| Compound | Symmetry | System | Method | Remark | Result |
|---|---|---|---|---|---|
| In3SbSe2 | I4/mmm, tetragonal | - | MACE-MPA-0 (machine-learned potential) | without LO-TO splitting | maximum zone-center phonon frequency (no LO-TO splitting) 128 1/cm |
| B2PAs | I-42d, tetragonal | under uniaxial strain of -4.5% in the [110] direction, other dimensions fixed | r2SCAN+D3(BJ) | without LO-TO splitting | maximum zone-center phonon frequency (no LO-TO splitting) 850 1/cm |
| Pb2GeSi2 | R-3m, rhombohedral | cell parameters taken from Sn2GeSi2 | DFT (r2SCAN) | - | mean distance to the closest neighbouring atom 2.474 Å; Pb-site bond length averaged over the 4 nearest neighbours 2.722 Å |
| LaLi2NaP2 | P-3m1, trigonal | - | GW (G0W0 from PBE) | - | computed smallest direct gap 1.673 eV |